formula & space group & functional & result \\
\hline
GaO & P4$_{1}$2$_{1}$2 & DFT-r2SCAN & volume 16 Å³ per atom \\
Fe2Ti3Nb(PO4)6 & P1 & r2SCAN+U & theoretical band gap 0.6 eV \\
Li$_{3}$BiMnO$_{6}$ & C2 & r2SCAN+U shifted to the HSE06 gap & refractive index at long wavelengths 2.14; electronic permittivity 4.57; refractive index at 589 nm 2.24; birefringence at long wavelengths 0.214; birefringence at 589 nm 0.252; Abbe number 15 \\
K$_{2}$RuONI$_{5}$ & Pnma & r2SCAN+rVV10 & formation energy -0.8 eV per atom \\
ZrMn$_{4}$Si$_{2}$ & P4$_{2}$/mnm & DFT-r2SCAN & electrons per atom (filled shells, Zr 4d) 3.2; band centre from the Fermi level (filled shells, Zr 4d) -2.30 eV; electrons per atom (filled shells, Mn 3d) 5.8; band centre from the Fermi level (filled shells, Mn 3d) -2.64 eV; electrons per atom (filled shells, Si 3p) 3.3; band centre from the Fermi level (filled shells, Si 3p) -3.61 eV \\
SrSi$_{2}$O$_{5}$ & Cmce & DFT-r2SCAN & shear modulus 82.5 GPa; Young's modulus 206 GPa; Poisson ratio 0.25; density 4.53 g/cm³; hydrostatic bulk modulus 128 GPa; universal anisotropy index 1.4 \\
cubic perovskite CsCaF3 & Pm-3m & r2SCAN shifted to the HSE06 gap & refractive index at long wavelengths 1.51; electronic permittivity 2.27; refractive index at 589 nm 1.51; Abbe number 89; onset of direct absorption at 1 per μm 9.25 eV; theoretical onset above band gap 0.01 eV \\
CaPd$_{6}$Pt$_{6}$ & Immm & DFT-r2SCAN & reflectance (450 nm) 59 %; reflectance (550 nm) 64 %; reflectance (633 nm) 69 %; reflectance (650 nm) 70 % \\
C$_{10}$H$_{8}$Cl$_{2}$N$_{2}$OSV & P$\bar{1}$ & r2SCAN+rVV10 & electrons per atom (filled shells, N 2p) 3.2; band centre from the valence band top (filled shells, N 2p) -5.55 eV; electrons per atom (filled shells, H 1s) 0.6; band centre from the valence band top (filled shells, H 1s) -6.56 eV; electrons per atom (filled shells, V 3d) 3.2; band centre from the valence band top (filled shells, V 3d) -3.17 eV \\
TlHSeO$_{3}$ & P$\bar{1}$ & DFT-r2SCAN & mean Bader charge (Tl) 0.83 e; mean Bader charge (H) 0.64 e; mean Bader charge (Se) 2.00 e; mean Bader charge (O) -1.15 e \\
Sc$_{2}$Ti$_{3}$Sn$_{4}$ & P2$_{1}$/c & DFT-r2SCAN & field gradient Vzz (Sc) 1.15 ×10²¹ V/m²; field gradient's asymmetry (Sc) 0.85; quadrupole coupling size (Sc) 6.10 MHz; highest NQR line (Sc) 1.21 MHz \\
V$_{2}$O$_{2}$(CN$_{2}$) & P$\bar{3}$m1 & DFT-r2SCAN & electrons per atom (filled shells, N 2p) 4.0; band centre from the valence band top (filled shells, N 2p) -5.57 eV \\